First-principles data

Task: estimate the LAK on r²SCAN geometries result for an O atom (bonded to 1 In, 1 Ga and 1 Zn; 2.55 Å from the defect) at interstitial H (charge -1; as H on metal; nearest metals Zn at 1.6 Å, Ga at 1.9 Å, Zn at 2.7 Å, Zn at 3.0 Å and Zn at 3.6 Å) in amorphous InGaZnO₄ (remark: such values missed their lab check; a learned potential made the glass; usually not the lowest form at this charge).
Answer: quadrupole coupling C_Q of ¹⁷O 4.12 MHz